Calculated properties

Si(110), with one H on each top Si atom, etch step (*Si)(*SiH)2Si(CH3) + HF(g) → (*Si)(*SiH)SiF(CH3) + *SiH2 (HF breaking the Si-Si chain bond), 1.25 nm² cell by r2SCAN+rVV10 (remark: this method missed its lab check on barriers) -> activation barrier (from the adsorbed state) 2.02 eV, transition-state energy (relative to the separated reactants) 1.82 eV, reverse barrier 1.63 eV
amorphous InGaZnO4 with no terminating surface groups, reaction SiH(NMe2)3 → SiH(NMe2)2* + NMe2* (dissociative adsorption), 1.16 nm² surface cell by HSE06-D3(BJ)//r2SCAN+rVV10 (remark: r2SCAN+rVV10 missed its lab check on barriers; a higher saddle may lie on the way; one patch of a glass that a learned potential made) -> activation barrier (from the adsorbed state) 1.32 eV, transition-state energy (relative to the separated reactants) -1.48 eV, reverse barrier 0.19 eV
H-covered InN(0001) surface with (2×2) periodicity and N adatoms, reaction NH2(g) + H* → NH3(g) (abstraction by a radical) at a surface N adatom, surface cell area 1.30 nm² by RPBE//r2SCAN+rVV10 (remark: r2SCAN+rVV10 missed its lab check on barriers; the surface has already gained unpaired spins) -> activation barrier (from the adsorbed state) 0.41 eV, overall barrier (largest rise from any state to a later one, desorption included) 0.63 eV
otherwise clean InP(111)A-2×2, reaction C2H5* → H* + C2H4(g) (β-hydride elimination; the group's β H atom goes to a surface P atom that is bonded to its site) at two bonded surface atoms (In-C2H5 and bare P), 1.80 nm² cell by r2SCAN+rVV10 (remark: not checked against measurements) -> activation barrier 1.18 eV, reverse barrier (from the adsorbed products) 0.49 eV
Ge(100)-(2×1), with one H on each dimer atom, etch step (*Ge)2Ge(OH)2 + H2O(g) + H2O(g) → (*Ge)Ge(OH)3 + *GeH + H2O(g) (H2O breaking the Ge-Ge back bond, with a second H2O as the proton's relay; once the site has reacted with 1 H2O), 1.28 nm² cell by HSE06-D3(BJ)//r2SCAN+rVV10 with a ωB97M-V cluster correction (remark: r2SCAN+rVV10 missed its lab check on barriers) -> activation barrier (from the adsorbed state) 2.48 eV, transition-state energy (relative to the separated reactants) 1.49 eV, reverse barrier (from the adsorbed products) 1.62 eV
(110)-oriented GaAs with an otherwise clean surface and −1.5% in-plane biaxial strain, reaction H* + H* → H2(g) (recombinative desorption) at two bonded surface atoms (Ga-H and As-H), surface cell area 1.31 nm² by r2SCAN+rVV10 (remark: this method missed its lab check on barriers; a higher saddle may lie on the way) -> activation barrier 1.36 eV, reverse barrier (from the adsorbed products) 1.29 eV
a-Si:H with 10 at.% H (H12Si108 model), reaction Si-H + NH3 → Si-NH2 + H2 of one molecule with one Si-H bond, reacting bond 1.5 Å long, chosen for a low transition-state energy, attacked atom Si bonded to H (1.50 Å) and three Si (2.35, 2.36, 2.38 Å), leaving atom H bonded to 1 Si by PBE0-D3(BJ) on r2SCAN+rVV10 geometries (remark: barely checked against measurements; a learned potential made the glass; other bonds change too; probably about 0.2 eV too low, to judge by coupled cluster on molecules; the highest of 2 saddles; includes the molecule's move from another atom, where it may react more easily) -> activation barrier (from the molecule's lowest state beside the bond) 2.11 eV
α-cristobalite SiO2(101) with 4.9 × 10¹⁴ NH2 cm⁻², etch step (*O)SiF3 + HF(g) → *OH + SiF4(g) (HF breaking the last Si-O back bond; once the site has reacted with 2 HF), 1.63 nm² supercell by RPBE//r2SCAN+rVV10 (remark: r2SCAN+rVV10 missed its lab check on barriers; the surface is metastable, as it has a lower form) -> activation barrier (from the adsorbed state) 1.41 eV, transition-state energy (relative to the separated reactants) 0.96 eV, reverse barrier (from the adsorbed products) 1.02 eV
hydroxylated In2O3 (bixbyite) (111), 3.4 bridging OH/nm^2, reaction O-H* + O-In(acac)2* → (O)2In(acac)* + Hacac (later ligand exchange; following O-H* + In(acac)3 → O-In(acac)2* + Hacac; the grafted In is bonded to one O and one OH of the surface), surface cell area 1.78 nm² by HSE06-D3(BJ)//r2SCAN+rVV10 (remark: r2SCAN+rVV10 missed its lab check on barriers; a higher saddle may lie on the way; may be largely strain) -> activation barrier 2.17 eV, reverse barrier (from the adsorbed products) 0.61 eV, overall barrier (largest rise from any state to a later one, desorption included) 2.57 eV
(10-10) surface of GaN with one NH2 bonded to each outermost gallium atom and one H to each outermost nitrogen atom, etch step *Ga + *NH + HF(g) + H2O(g) → *Ga-F + *NH-H + H2O(g) (HF splitting its H-F bond over Ga and NH, with H2O as the proton's relay), 0.99 nm² supercell by rev-vdW-DF2//r2SCAN+rVV10 (remark: not checked against measurements; a lower path may exist) -> activation barrier (from the adsorbed state) 2.45 eV, transition-state energy (relative to the separated reactants) 1.01 eV, reverse barrier (from the adsorbed products) 0.24 eV
borophosphosilicate glass with a 3:2:14 molar ratio of boron to phosphorus to silicon (model composition Si28B6P4O75), reaction P=O + HCl → P(Cl)-OH of one molecule with one P=O bond, mean from a sample of 2 typical bonds by PBE0-D3(BJ) on r2SCAN+rVV10 geometries (remark: barely checked against measurements; the glass is a bond-switching model; probably about 0.2 eV too low, to judge by coupled cluster on molecules; many such bonds gave no path; the molecule may have easier ways to react) -> activation barrier (from the molecule's lowest state beside the bond) 1.35 eV
bare anatase TiO2(001), etch step CHF3(g) → CF2 (near the surface, with no covalent bond to it) + F (on 1 Ti) + H (on 1 O), with the surface's Ti-O parted (CHF3 breaking its C-F bond), 1.28 nm² cell by r2SCAN+rVV10 (remark: not checked against measurements; a higher saddle may lie on the way; other bonds change too; the saddle covers only a later part of the step; the surface is metastable, as it has a lower form) -> activation barrier (from the adsorbed state) 0.66 eV, transition-state energy (relative to the separated reactants) 0.07 eV, overall barrier (largest rise from any state to a later one) 0.66 eV
hydroxylated monoclinic HfO2(-111), with 2.3 terminal OH and 2.3 bridging OH per nm², reaction O-H* + SiH3Me → O-SiH2Me* + H2 (first ligand exchange), 1.31 nm² surface cell by HSE06-D3(BJ)//r2SCAN+rVV10 (remark: r2SCAN+rVV10 missed its lab check on barriers) -> activation barrier (from the adsorbed state) 0.79 eV, transition-state energy (relative to the separated reactants) 0.09 eV, reverse barrier (from the adsorbed products) 1.39 eV, overall barrier (largest rise from any state to a later one, desorption included) 0.79 eV
α-AlF3, (11-20) surface, ligand transfer F* + HI → I* + HF, which hands I to a top Al atom (originally bonded to 5 F), surface unit cell of 1.39 nm² by RPBE//r2SCAN+rVV10 (remark: r2SCAN+rVV10 missed its lab check on barriers) -> activation barrier (from the adsorbed state) 0.45 eV, transition-state energy (relative to the separated reactants) 0.41 eV, reverse barrier (from the adsorbed products) 0.37 eV
(111) facet of CaF2, ligand transfer F* + SiCl2(CH3)2 → Cl* + SiFCl(CH3)2, which hands Cl to a top Ca atom (originally bonded to 7 F), surface unit cell of 1.52 nm² by HSE06-D3(BJ)//r2SCAN+rVV10 (remark: r2SCAN+rVV10 missed its lab check on barriers; a lower path may exist) -> activation barrier (from the adsorbed state) 0.45 eV, transition-state energy (relative to the separated reactants) -0.14 eV, reverse barrier (from an intermediate) 1.19 eV, overall barrier (largest rise from any state to a later one, desorption included) 0.63 eV
(01-12) facet of InF3, ligand transfer F* + AlCl(CH3)2 → CH3* + AlFCl(CH3), which hands CH3 to a top In atom (originally bonded to 6 F; already with 2 CH3 in place of as many F), surface unit cell of 1.17 nm² by ωB97M-V//r2SCAN+rVV10 (remark: r2SCAN+rVV10 missed its lab check on barriers; a higher saddle may lie on the way; a lower path may exist; other bonds change too; the barrier may be largely the molecule's release from another site) -> activation barrier (from the adsorbed state) 1.94 eV, transition-state energy (relative to the separated reactants) -0.64 eV, reverse barrier (from the adsorbed products) 2.25 eV, overall barrier (largest rise from any state to a later one, desorption included) 2.94 eV
amorphous TeO2, reaction Te-O + NH3 → Te-NH2 + H-O of one molecule with one Te-O bond, at one 2.12 Å bond picked for a low product, with the attacked Te bonded to 4 O, and the leaving O to 2 Te at an angle of 141° to the bond by PBE0-D3(BJ) on r2SCAN+rVV10 geometries (remark: barely checked against measurements; a learned potential made the glass; other bonds change too; probably about 0.2 eV too low, to judge by coupled cluster on molecules; the highest of 2 saddles) -> activation barrier (from the molecule's lowest state beside the bond) 0.06 eV
pristine TiN(100) surface, reaction InMe2* → InMe* + Me* (further dissociation; following InMe3 → InMe2* + Me*; the grafted In is bonded to one N of the surface), surface cell area 1.16 nm² by RPBE//r2SCAN+rVV10 (remark: not checked against measurements; its electronic state is in doubt; the reference surface relaxed to a lower form) -> activation barrier 0.03 eV, reverse barrier 0.14 eV
amorphous Si3N4 with 4.3 NH2 and 4.3 NH per nm², etch step (*N)2(*NH)SiF + HF(g) → (*N)(*NH)SiF2 + *NH (HF breaking the Si-N back bond (to *N)), at the Si that starts bonded to F at 1.61, N at 1.70, N at 1.78 and N at 1.82 Å, whose 1.78 Å bond breaks, 1.16 nm² cell by rev-vdW-DF2//r2SCAN+rVV10 (remark: r2SCAN+rVV10 missed its lab check on barriers; a higher saddle may lie on the way; a proton is already shared or passed in the adsorbed state; its edge-sharing tetrahedra may be unusually reactive; one patch of a glass that a learned potential made; one site of one small amorphous model; the surface is metastable, as it has a lower form) -> activation barrier (from the adsorbed state) 1.45 eV
fluorinated monoclinic ZrO2(-111), with 18.0 F per nm², ligand transfer F* + Al(C2H5)3 → C2H5* + AlF(C2H5)2, which hands C2H5 to a top Zr atom (originally bonded to 5 F and 3 O), 1.33 nm² cell by rev-vdW-DF2//r2SCAN+rVV10 (remark: r2SCAN+rVV10 missed its lab check on barriers; a higher saddle may lie on the way; a lower path may exist; the starting site has a lower form; the surface is metastable, as it has a lower form) -> activation barrier (from the adsorbed state) 0.40 eV, transition-state energy (relative to the separated reactants) -0.35 eV, reverse barrier (from the adsorbed products) 0.86 eV
ScF3(100) slab at its fivefold-coordinated site, ligand transfer F* + SnCl4 → Cl* + SnFCl3, which hands Cl to a top Sc atom (originally bonded to 5 F), surface unit cell of 1.62 nm² by HSE06-D3(BJ)//r2SCAN+rVV10 (remark: r2SCAN+rVV10 missed its lab check on barriers; no saddle was found) -> activation barrier (from the adsorbed state) 1.83 eV, overall barrier (largest rise from any state to a later one, desorption included) 1.83 eV
wurtzite ZnO(10-10), hydroxylated with 3.0 nm⁻² terminal OH, 3.0 nm⁻² bridging OH and 3.0 nm⁻² H2O, reaction O-H* + Sn(NMe2)4 → O-Sn(NMe2)3* + HNMe2 (first ligand exchange), surface cell area 1.34 nm² by HSE06-D3(BJ)//r2SCAN+rVV10 (remark: r2SCAN+rVV10 missed its lab check on barriers; a barrierless path may exist) -> activation barrier (from the adsorbed state) 0.00 eV, transition-state energy (relative to the separated reactants) -1.22 eV, reverse barrier (from the adsorbed products) 0.07 eV, overall barrier (largest rise from any state to a later one, desorption included) 0.22 eV
pristine Rh(111) surface, reaction SiCl4 → SiCl3* + Cl* (dissociative adsorption), surface cell area 0.99 nm² by r2SCAN+rVV10 (remark: this method missed its lab check on barriers; r2SCAN+rVV10's magnetism here may be an artefact) -> activation barrier (from the adsorbed state) 0.29 eV, transition-state energy (relative to the separated reactants) -0.49 eV, reverse barrier 2.15 eV, overall barrier (largest rise from any state to a later one) 0.29 eV
β-ZrF4(100) with one added ZrF4 unit, ligand transfer F* + SiCl3(CH3) → Cl* + SiFCl2(CH3), which hands Cl to the added Zr atom (originally bonded to 6 F), surface unit cell of 1.54 nm² by rev-vdW-DF2//r2SCAN+rVV10 (remark: r2SCAN+rVV10 missed its lab check on barriers) -> activation barrier (from the adsorbed state) 0.63 eV, transition-state energy (relative to the separated reactants) 0.21 eV, reverse barrier (from the adsorbed products) 0.78 eV, overall barrier (largest rise from any state to a later one, desorption included) 0.63 eV
pristine Co(0001) surface, reaction Cu(acac)2 → Cu(acac)* + acac* (dissociative adsorption), surface cell area 0.84 nm² by r2SCAN+rVV10 (remark: this method missed its lab check on barriers; a barrierless path may exist; a higher saddle may lie on the way; crowded by its periodic images; the saddle covers only a later part of the step) -> activation barrier (from the adsorbed state) 0.15 eV, transition-state energy (relative to the separated reactants) -2.30 eV, overall barrier (largest rise from any state to a later one) 0.15 eV
bare GaSb(110), etch step (*F)2GaF2 → the surface without it + GaF3(g) (GaF3 leaving; once the site has reacted with 3 F2), 1.58 nm² cell by HSE06-D3(BJ)//r2SCAN+rVV10 (remark: not checked against measurements; its electronic state is in doubt; other bonds change too; the products lie above the transition state; the saddle covers only part of the step) -> activation barrier 0.51 eV
AlN(10-10) terminated by Al–NH2 and N–H groups (one per surface Al and N, respectively), reaction N-H* + ZrCl4 → N-ZrCl3* + HCl (first ligand exchange), 0.93 nm² surface cell by RPBE//r2SCAN+rVV10 (remark: r2SCAN+rVV10 missed its lab check on barriers; other bonds change too) -> activation barrier (largest rise from a minimum to a saddle) 0.52 eV, transition-state energy (relative to the separated reactants) 0.16 eV, reverse barrier (largest rise from a minimum to a saddle) 0.55 eV, overall barrier (largest rise from any state to a later one, desorption included) 0.94 eV
OH-terminated α-Al2O3(0001) with a bridging-OH coverage of 15.3 per nm², reaction O-H* + Cu(dmap)2 → O-Cu(dmap)* + Hdmap (first ligand exchange; dmap = 1-dimethylamino-2-propoxo), surface cell area 1.37 nm² by HSE06-D3(BJ)//r2SCAN+rVV10 (remark: r2SCAN+rVV10 missed its lab check on barriers; a higher saddle may lie on the way) -> activation barrier (from the adsorbed state) 1.06 eV, transition-state energy (relative to the separated reactants) -0.81 eV, reverse barrier (from the adsorbed products) 0.09 eV, overall barrier (largest rise from any state to a later one, desorption included) 1.77 eV
hydroxylated rutile SnO2(110) with terminal OH at 4.7 nm⁻² and bridging OH at 4.7 nm⁻², reaction O-H* + InMe3 → O-InMe2* + CH4 (first ligand exchange), surface cell area 1.29 nm² by rev-vdW-DF2//r2SCAN+rVV10 (remark: r2SCAN+rVV10 missed its lab check on barriers; other bonds change too; sensitive to the slab's thickness) -> activation barrier (from the adsorbed state) 0.26 eV, transition-state energy (relative to the separated reactants) -0.42 eV, reverse barrier (from the adsorbed products) 1.66 eV, overall barrier (largest rise from any state to a later one, desorption included) 0.26 eV
hydrogen-passivated Si0.5Ge0.5(100)-2×1 surface with a single H bonded to every dimer atom, etch step (*Si)SiH3 → *SiH + SiH2(g) (SiH2 leaving; once the site has reacted with 2 H2), the Si atom with initial neighbours H 1.48 Å, H 1.48 Å, H 1.49 Å, Si 2.35 Å, cleaving both its 1.48 Å and its 2.35 Å bond, 1.22 nm² slab cell by rev-vdW-DF2//r2SCAN+rVV10 (remark: r2SCAN+rVV10 missed its lab check on barriers; one random arrangement of the alloy; the products lie above the transition state; the saddle covers only part of the step) -> activation barrier 1.59 eV, overall barrier (largest rise from any state to a later one, desorption included) 2.56 eV
borosilicate glass with an atomic ratio B:Si = 4:15 (modeled as Si30B8O72), reaction Si-O + NH3 → Si-NH2 + H-O of one molecule with one Si-O bond, representative scissile bond of 1.61 Å, attacked Si center 4-fold coordinated by O, departing O 2-fold by Si with a bond angle of 153° by rev-vdW-DF2 on r2SCAN+rVV10 geometries (remark: barely checked against measurements; the glass is a bond-switching model; other bonds change too; probably about 0.2 eV too low, to judge by coupled cluster on molecules; includes the molecule's move from another atom, where it may react more easily) -> activation barrier (from the molecule's lowest state beside the bond) 2.22 eV
amorphous phase of HfAl2O5, reaction Hf-O + H2 → Hf-H + H-O of one molecule with one Hf-O bond, at one representative 2 Å Hf–O bond, attacked Hf coordinated by 7 O, leaving O by 1 Al and 2 Hf at 103° and 121° to that bond by PBE0-D3(BJ) on r2SCAN+rVV10 geometries (remark: barely checked against measurements; a learned potential made the glass; probably about 0.2 eV too low, to judge by coupled cluster on molecules; the search is unsure in glasses with a metal; includes the molecule's move from another atom, where it may react more easily; the attacked bond doesn't fully break) -> activation barrier (from the molecule's lowest state beside the bond) 1.44 eV